With LDA, we obtain for L10 NiPd (P4/mmm ordering, 67% unlike pairs) (remark: doubtful: it includes the strain energy of another functional's geometry) an energy relative to the P4/mmm order with 22% unlike pairs of 9.875 meV/atom.